First-principles data

With r2SCAN+rVV10, we obtain for Rb$_{2}$NaNpS$_{4}$ (P2/m) an average electron effective mass of 9.50 m₀.